First-principles data

Task: estimate the r2SCAN on r2SCAN+rVV10 geometries result for one He atom in amorphous SiO2 of low density (remark: not checked against measurements; the glass is a bond-switching model; in some cells what the saddle joins is unconfirmed, or the top is approximate, as no saddle converged).
Answer: activation energy for permeation, from the gas phase to the top of the easiest path through the glass (median of 5 cells) 0.02 eV and energy barrier for diffusion along the easiest path through the glass (highest point minus lowest-energy site, median of 5 supercells) 0.02 eV

Task: estimate the rev-vdW-DF2 on r2SCAN+rVV10 geometries result for one Kr atom in porous organosilicate glass (SiCOH) with a CH3:Si ratio of 2:3 (Si₂₇C₁₈O₄₅H₅₄ model) (single-cell bottleneck, center-to-nearest-atom distance 2.56 Å in the pristine glass, closest approach 2.92 Å between Kr and H) (remark: not checked against measurements; the glass is a bond-switching model).
Answer: bottleneck energy of the easiest permeation path through the glass, relative to the permeant in vacuum -0.07 eV and diffusion activation energy E_D (maximum along the most favourable pathway through the glass, measured from the most stable site) 0.17 eV